DFT results

Crystal	Theory	Remark	Reaction energy E_rxn, non-interacting separate adsorbates [eV]
CH2N(ads) → HCN(ads) + H(ads) on Al-terminated NiAl(100)	rev-vdW-DF2	not checked against measurements	-0.22